Crystal & Symmetry & Case & Functional & Remark & Result \\
\hline
tetragonal LaYBC2(100) & I4mm, #107 & 9.4 Å film & r²SCAN & doubtful: the cell's symmetry or starting geometry may have kept it from a lower structure & vertical distance between the film's topmost and bottommost nuclei 7.769 Å \\
rhombohedral CoPtNiSi3(11-20) & R3m, #160 & 7.4 Å film & r²SCAN & doubtful: the cells may differ in a second way, such as a distortion that only some of them made, so their differences needn't come from the stated change & vertical distance between the film's topmost and bottommost nuclei 6.306 Å \\
In5As2Sb3 & C2/m & (110) surface, 7.8 Å film & PBEsol & - & vertical distance between the film's topmost and bottommost nuclei 7.271 Å; minimum nearest-neighbour distance 2.601 Å \\
monoclinic K2CdSbH(010) & P21/m, #11 & 9.6 Å film & HSE06 & - & vertical distance between the film's topmost and bottommost nuclei 7.726 Å; minimum nearest-neighbour distance 1.875 Å \\
monoclinic Cs5H4Br(010) & C2/m, #12 & 9.1 Å film & HSE06 & - & vertical distance between the film's topmost and bottommost nuclei 7.752 Å; minimum nearest-neighbour distance 2.940 Å \\
trigonal FrK2H3(11-20) & P-3m1, #164 & 4.1 Å film & HSE06 & - & vertical distance between the film's topmost and bottommost nuclei 2.702 Å; minimum nearest-neighbour distance 2.584 Å \\
SrAl2H2 & P-3m1 & (11-20) surface, 13.5 Å film & PBEsol & - & vertical distance between the film's topmost and bottommost nuclei 11.32 Å; minimum nearest-neighbour distance 1.719 Å \\
rhombohedral ordered LaIn0.25Ga0.75(11-20) & R-3m, #166 & 13.3 Å film & r²SCAN & doubtful: the cell's symmetry or starting geometry may have kept it from a lower structure & vertical distance between the film's topmost and bottommost nuclei 11.13 Å \\
FrNaH2 & P4/nmm & (100) surface, 9.0 Å film & HSE06 & - & vertical distance between the film's topmost and bottommost nuclei 6.957 Å; minimum nearest-neighbour distance 2.205 Å \\
K2PtH4 & P42/mnm & (100) surface, 8.3 Å film & HSE06 & - & vertical distance between the film's topmost and bottommost nuclei 7.683 Å; minimum nearest-neighbour distance 1.640 Å \\
tetragonal Na2PdH4(101) & I4/mmm, #139 & 12.3 Å film & HSE06 & - & vertical distance between the film's topmost and bottommost nuclei 10.05 Å; minimum nearest-neighbour distance 1.639 Å \\
tetragonal Cr3Rh4(100) & I4/mmm, #139 & 6.6 Å film & r²SCAN & doubtful & vertical distance between the film's topmost and bottommost nuclei 5.274 Å \\
orthorhombic TlCO2H(001) & Pnna, #52 & 11.7 Å film & HSE06 & - & vertical distance between the film's topmost and bottommost nuclei 10.68 Å; minimum nearest-neighbour distance 1.107 Å \\
monoclinic Na2HOBr(010) & P21/m, #11 & 7.4 Å film & HSE06 & - & vertical distance between the film's topmost and bottommost nuclei 7.129 Å; minimum nearest-neighbour distance 0.957 Å \\